Mn occupying an interfacial Si site in the coincidence-matched Si-terminated CoSi2(111)/β-Si3N4(0001) heterostructure, most energetically favourable site, 1 impurity atom per 0.49 nm², cell matching 4:1, misorientation 0°, strain on Si3N4 -1.2%/-1.2%
functional: r2SCAN
remark: an idealized interface, with no sites tried inside the Si3N4
shortest Mn-Co distance from the solute: 2.32 angstrom
shortest Mn-Si distance from the solute: 2.66 angstrom
Q_Bader(Mn solute): 0.66 e
Hirshfeld spin moment of the Mn solute: 2.75 μB
Voronoi cell volume of the Mn solute: 13.6 Å^3